Simulation summary

[DFT-PBEsol] Li2ZnSiS4 in I-4, (100) surface, 5.5 Å thick film: electron affinity = 3.1 eV
[DFT-r2SCAN] HfTi3O8 in Cm, Sb-on-Ti substitution (Sb(Ti)) (site 2 of 3), substituted fraction x = 1/9: a-axis lattice constant = 10.61 angstrom, cell length b = 3.863 angstrom, c = 7.693 angstrom, avg. dopant–NN distance (6 neighbors) = 2.005 angstrom, volume change per atom = 1.518 %
[DFT-r2SCAN] V2Ru2Ga in Cmcm, (110) surface, 8.9 Å film: D(E) averaged from about 0.2 eV below to about 0.2 eV above EF = 0.728 states/eV per atom
[DFT-r2SCAN] TiAg4 in C2/m, W-on-Ti substitution (W(Ti)), substituted fraction x = 1/6: a-axis lattice constant = 9.151 angstrom, cell length b = 4.018 angstrom, c = 6.471 angstrom, avg. dopant–NN distance (12 neighbors) = 2.859 angstrom, volume change per atom = -0.002 %
[DFT-PBEsol] Ta5Rh in Cmmm, neutral Ta vacancy (V(Ta)) (next to 4 Rh and 4 Ta), periodic cell with 36 atoms: D(E) averaged from about 0.4 eV below to about 0.4 eV above EF = 0.857 states/eV per atom
[DFT-HSE06] Sc3Pd2 in P4/mbm: calculated VBM–CBM gap = 0.0 eV
[DFT-r2SCAN] Ca2Al3Se6 in C2/m: ρ = 4.140 g cm⁻³, average distance from each atom to its closest neighbor = 2.639 angstrom, a-axis lattice constant = 6.588 angstrom, cell length b = 11.43 angstrom, c = 7.123 angstrom, β (conventional cell) = 108.3 degrees
[DFT-r2SCAN] SrMgSe2 in R-3m: formation energy from the elements = -1.9 eV per atom
[WC] Hf3Zr4TiN8 in Cm, neutral Zr vacancy (V(Zr)) (site 3 of 4), 48-site supercell, all Δμ = 0 relative to the elemental phases (remark: doubtful: it includes the strain energy of another functional's geometry): formation enthalpy = 3.4 eV
[r2SCAN-L] cubic BaFeO3, Ta-on-Ba substitution (Ta(Ba)), substituted fraction x = 1/8 (remark: doubtful: it includes the strain energy of another functional's geometry): ΔE_sub = 0.4 eV
[DFT-HSE06] Sr2CuNi3P4 in P-4m2, neutral Ni-on-P antisite (site 2 of 3), 30-atom cell: D(E) averaged from about 0.4 eV below to about 0.4 eV above EF = 0.339 states/eV per atom
[DFT-r2SCAN] Rh2Sn in Pnma, (110) surface, 10.0 Å thick film: electron work function = 4.4 eV
[DFT-r2SCAN] Ge2Si9C in Cm: a-axis lattice constant = 6.492 angstrom, cell length b = 11.24 angstrom, c = 6.490 angstrom
[DFT-PBEsol] Sc6Ir5Pt in Cmmm, (010) surface, 13.3 Å thick film: electron work function = 4.0 eV
[DFT-HSE06] Sc3Rh2Ag in P4/mmm, (110) surface, 4.5 Å thick film: calculated VBM–CBM gap = 0.0 eV
[DFT-r2SCAN] RhCu3Al6 in P3m1, (11-20) surface, 8.3 Å film: calculated VBM–CBM gap = 0.0 eV
[DFT-HSE06] Ca2RuNiGe2 in P-4m2, neutral Ge-on-Ru antisite, 24-atom cell, from the pure elements (remark: doubtful: it includes the strain energy of another functional's geometry): formation enthalpy = 0.9 eV
[DFT-r2SCAN] K2UO4 (potassium uranate) in I4/mmm, neutral K vacancy (V(K)), 35-site supercell, all Δμ = 0 relative to the elemental phases: formation enthalpy = 4.3 eV
[DFT-r2SCAN] Cd2STe in P3m1, As-on-S substitution (As(S)) (site 2 of 3), substituted fraction x = 1/9: ΔE_sub = 1.9 eV
[DFT-HSE06] Mn3Sn in P6_3/mmc, Be-on-Sn substitution (Be(Sn)), substituted fraction x = 1/6: D(E) averaged from about 0.4 eV below to about 0.4 eV above EF = 0.479 states/eV per atom, spin polarization P close to the Fermi level = -55.84 %, net spin magnetisation per cell = 76.03 μB, maximum atom-resolved spin moment = 4.325 μB
[DFT-HSE06] V6Cr5In in Immm: formation energy from the elements = 0.4 eV per atom
[DFT-r2SCAN] Ba2FeNbO6 (BFN) in P4/mmm, neutral Fe vacancy (V(Fe)), periodic cell with 40 atoms (remark: not the ground state): D(E) averaged from about 0.4 eV below to about 0.4 eV above EF = 0.063 states/eV per atom, spin polarization P close to the Fermi level = 88.38 %, net spin magnetisation per cell = 12 μB, maximum atom-resolved spin moment = 3.571 μB
[DFT-HSE06] BaScP2O8 in P-3m1, neutral Li in an interstitial position (Li(i)), periodic cell with 36 atoms: D(E) averaged from about 0.4 eV below to about 0.4 eV above EF = 0.511 states/eV per atom
[DFT-PBEsol] FePt3Ni4 in Immm, (010) surface, 9.4 Å thick film: E_surf = 2.5 J m-2
[DFT-PBEsol] V2P (divanadium phosphide) in Pnma: D(E) averaged from about 0.4 eV below to about 0.4 eV above EF = 0.809 states/eV per atom
[rVV10] stibnite Sb2S3 in Pnma, Ge substituting for Sb (3-fold site), 1 in 16: net spin magnetisation per cell = 1 μB, maximum atom-resolved spin moment = 0.153 μB
[PBEsol+DMFT] Y3MnAl3Si2 in P-62m, (10-10) surface, 17.7 Å film (remark: not the ground state): maximum long-time d-shell magnetic moment in the paramagnetic phase = 2.521 μB, largest instantaneous d-electron local moment = 2.910 μB
[revTPSS] antiperovskite Ca3TlN, neutral Ca antisite on the Tl site (Ca(Tl)), 40-site supercell, all Δμ = 0 relative to the elemental phases (remark: doubtful: it includes the strain energy of another functional's geometry): formation enthalpy = 1.5 eV
[HSE06+D3(BJ)] ZrPtSe4 in C2/m: calculated largest gap near EF = 0.985 eV, calculated E_LUMO − E_HOMO = 0.985 eV
[SCAN] In5GaTeSe5 in Cm: harmonic mean of the directional hole effective masses = 0.229 m0
[BEEF-vdW] Mn2PAs in Pmn2_1, neutral As vacancy (V(As)), periodic cell with 32 atoms: D(E) averaged from about 0.4 eV below to about 0.4 eV above EF = 0.613 states/eV per atom, spin polarization P close to the Fermi level = -35.14 %, net spin magnetisation per cell = 27.34 μB, maximum atom-resolved spin moment = 2.582 μB
[DFT-PBEsol] La3Zn2Ga in Cmmm: compression modulus = 53 GPa